Computed values

Task: estimate the HSE06 with r²SCAN's spin-orbit shift result for monolayer MoSTe stacked on monolayer ZrSeS (remark: unreliable, as it has next to no gap).
Answer: theoretical energy gap of ZrSeS 1.38 eV and theoretical energy gap of MoSTe 1.49 eV

Task: estimate the r²SCAN+rVV10 result for cubic SrTiO₃(100) with a tetragonal ZnSnP₂(100) overlayer, coincidence cell 2.
Answer: W_sep 0.432 J/m^2, shortest interatomic distance across the interface 2.70 angstrom and potential step due to the interface dipole -0.735 eV

Q: What does r²SCAN+rVV10 give for F-43m AlSb(110) on I41/amd Mg2NF(001)?
A: The W_sep is 0.946 J/m^2, the shortest interatomic distance across the interface is 1.92 angstrom and the potential step due to the interface dipole is 1.77 eV.

Q: What does r²SCAN+rVV10 give for cubic Ge(100) with an orthorhombic Bi₂MoO₆(110) overlayer, coincidence cell 2?
A: The W_sep is 0.733 J/m^2, the shortest interatomic distance across the interface is 1.88 angstrom and the potential step due to the interface dipole is -0.510 eV.

Q: What does r²SCAN+rVV10 with HSE06 band edges give for the cubic PbSe(111)/hexagonal BN(0001) heterointerface?
A: The VBM of PbSe relative to BN is 2.78 eV and the CBM of PbSe relative to BN is -2.42 eV.

Task: estimate the r²SCAN+rVV10 result for rhombohedral RbYS₂(101̄4) with a face-centered cubic Pt(111) overlayer (remark: this method failed a lab check: work of separation).
Answer: W_sep 1.38 J/m^2

Q: What does r²SCAN+rVV10 give for A15 Nb₃Au(111) with a tetragonal CuAl₂(110) overlayer?
A: The W_sep is 3.93 J/m^2, the shortest interatomic distance across the interface is 2.51 angstrom and the interfacial contact potential is 0.513 eV.

Task: estimate the r²SCAN+rVV10 with HSE06 band edges result for the tetragonal Nd₂O₂Te(101)/bixbyite Gd₂O₃(110) heterointerface (remark: 4f levels left out).
Answer: VBM of Nd₂O₂Te relative to Gd₂O₃ 2.53 eV and CBM of Nd₂O₂Te relative to Gd₂O₃ -0.686 eV

Task: estimate the r²SCAN+rVV10 with HSE06 band edges result for the monoclinic AlGa₃N₄(010) [wurtzite (11-20)]/cubic antiperovskite Sr₃BiN(100) heterointerface.
Answer: VBM of AlGa₃N₄ relative to Sr₃BiN -2.57 eV and CBM of AlGa₃N₄ relative to Sr₃BiN 0.433 eV

Q: What does r²SCAN give for amorphous Al0.5Dy0.5O1.29N0.14 on GaN (remark: a learned potential made the glass)?
A: The density ρ of the insulating film is 5.98 g/cm3 and the optical dielectric constant of the insulator is 3.46.

Q: What does r²SCAN+rVV10 with HSE06 band edges give for the tetragonal Na₂HgO₂(110)/tetragonal CuInS₂(110) heterointerface?
A: The VBM of Na₂HgO₂ relative to CuInS₂ is -1.86 eV and the CBM of Na₂HgO₂ relative to CuInS₂ is -0.258 eV.

Q: What does r²SCAN+rVV10 give for hexagonal InGaO₃(0001) with a cubic BeS(111)B overlayer?
A: The W_sep is 1.59 J/m^2, the shortest interatomic distance across the interface is 1.51 angstrom and the potential step due to the interface dipole is 0.128 eV.

Task: estimate the r²SCAN+rVV10 with HSE06 band edges result for the cubic ZnSe(110)/cubic AlP(110) heterointerface.
Answer: VBM of ZnSe relative to AlP 0.0346 eV and CBM of ZnSe relative to AlP 0.111 eV

Task: estimate the r²SCAN+rVV10 with HSE06 band edges result for the orthorhombic LaGaO₃(100)/cubic CsHgF₃(110) heterointerface.
Answer: VBM of LaGaO₃ relative to CsHgF₃ 0.764 eV and CBM of LaGaO₃ relative to CsHgF₃ 3.94 eV

Q: What does r²SCAN+rVV10 with HSE06 band edges give for body-centered cubic Ta(110) on a rhombohedral IrF₃(112̄0) substrate, coincidence cell 3 (remark: this method failed a lab check: a barrier's change between two metals on one substrate)?
A: The n-type Schottky barrier height is 2.37 eV and the p-type Schottky barrier height is 0.857 eV.

Q: What does r²SCAN+rVV10 give for LaAlO₃(112̄0) (rhombohedral perovskite type) with an Os(0001) overlayer (remark: this method failed a lab check: a work of adhesion's change between two substrates)?
A: The W_sep is 1.51 J/m^2, the work of adhesion (capped at twice the metal surface energy) is 1.51 J/m^2 and the Young–Dupré contact angle is 126 deg.

Q: What does r²SCAN+rVV10 give for cubic SrZrO₃(100) with an ε-Cu₁₅Si₄(100) overlayer?
A: The shortest interatomic distance across the interface is 1.69 angstrom and the potential step due to the interface dipole is 3.26 eV.

Q: What does r²SCAN+rVV10 give for beta-ZnC₂O₄?
A: The crystal density is 3.62 g/cm3, the ΔE vs. competing phases is 85 meV atom⁻¹ and the cohesive energy is 5.44 eV/atom.

Task: estimate the r²SCAN+rVV10 result for NaTaO₃(001) (orthorhombic perovskite type) with a Ni(111) overlayer (remark: this method failed a lab check: a work of adhesion's change between two substrates).
Answer: W_sep 1.19 J/m^2, work of adhesion (capped at twice the metal surface energy) 1.19 J/m^2 and Young–Dupré contact angle 121 deg

Task: estimate the r²SCAN result for the Au₃Ir–Al₂O₃ interface (remark: a learned potential made the glass).
Answer: workfunction of the detached gate metal 5.11 eV and ideal work of separation with unrelaxed surfaces 0.463 J/m^2

Q: What does r²SCAN+rVV10 give for bilayer ZrTe3 (remark: this method failed a lab check: work of separation)?
A: The work of separation W_sep is 0.376 J/m^2.

Q: What does r²SCAN+rVV10 with HSE06 band edges give for cubic YIr₂(100) on a tetragonal Ba₄As₂O(001) substrate (remark: this method failed a lab check: a barrier's change between two metals on one substrate)?
A: The n-type Schottky barrier height is -0.0116 eV and the p-type Schottky barrier height is 1.14 eV.

Q: What does r²SCAN+rVV10 give for tetragonal ZnSiAs₂(101) with an orthorhombic perovskite BaTiO₃(010) overlayer, coincidence cell 2?
A: The W_sep is 0.717 J/m^2, the shortest interatomic distance across the interface is 1.94 angstrom and the potential step due to the interface dipole is -0.975 eV.

Task: estimate the r²SCAN+rVV10 with HSE06 band edges result for Pa-3 RuTe2(100) on Pm-3m BaSnO3(100).
Answer: VBM of RuTe₂ relative to BaSnO₃ 1.23 eV and CBM of RuTe₂ relative to BaSnO₃ -0.652 eV

Task: estimate the r²SCAN+rVV10 result for face-centered cubic Al(111) with a Fe2P-type Pd₂Si(112̄1) overlayer.
Answer: W_sep 2.59 J/m^2, shortest interatomic distance across the interface 2.48 angstrom and interfacial contact potential 0.921 eV

Task: estimate the r²SCAN+rVV10 with HSE06 band edges result for PtSe2 on Mo0.75W0.25Te2 (remark: this method failed a lab check: barrier for holes).
Answer: VBM of Mo₀.₇₅W₀.₂₅Te₂ relative to PtSe₂ 0.699 eV

Q: What does r²SCAN+rVV10 give for CaZrO₃(001) (orthorhombic perovskite type) with an Ag(111) overlayer (remark: this method failed a lab check: a work of adhesion's change between two substrates)?
A: The W_sep is 0.810 J/m^2, the work of adhesion (capped at twice the metal surface energy) is 0.813 J/m^2 and the Young–Dupré contact angle is 110 deg.

Q: What does r²SCAN give for the (1 0 0) surface plane of calcium-ferrite-type CaGa₂O₄ [Pnma, No. 62]?
A: The surface energy per unit area is 1.47 J/m^2.

Q: What does r²SCAN+rVV10 give for Im-3m Na(100) on I41/amd YSi2(001)?
A: The W_sep is 0.970 J/m^2, the shortest interatomic distance across the interface is 2.80 angstrom and the interfacial contact potential is -1.85 eV.

Q: What does r²SCAN+rVV10 with HSE06 band edges give for NaF(110) (rock salt type) with a RuAl(110) overlayer?
A: The n-type Schottky barrier height is 3.07 eV.

Q: What does r²SCAN+rVV10 with HSE06 band edges give for Sb2Te3 on HfSSe (remark: this method failed a lab check: barrier for holes)?
A: The VBM of HfSSe relative to Sb₂Te₃ is -0.911 eV.

Q: What does HSE06 with spin–orbit coupling give for the junction between In₀.₁₂₅Ga₀.₈₇₅Sb and In₀.₃₁₂₅Ga₀.₆₈₇₅As₀.₂₅Sb₀.₇₅, strained to In₀.₁₂₅Al₀.₈₇₅Sb (001)?
A: The CBM of In₀.₃₁₂₅Ga₀.₆₈₇₅As₀.₂₅Sb₀.₇₅ relative to In₀.₁₂₅Ga₀.₈₇₅Sb is -0.230 eV, the VBM of In₀.₁₂₅Ga₀.₈₇₅Sb relative to In₀.₃₁₂₅Ga₀.₆₈₇₅As₀.₂₅Sb₀.₇₅ is 0.0858 eV, the theoretical energy gap of In₀.₁₂₅Ga₀.₈₇₅Sb is 0.316 eV and the theoretical energy gap of In₀.₃₁₂₅Ga₀.₆₈₇₅As₀.₂₅Sb₀.₇₅ is 0.172 eV.